C5Si4Ta [P3m1] by GGA-PBEsol -> V/N 11.1 A^3/atom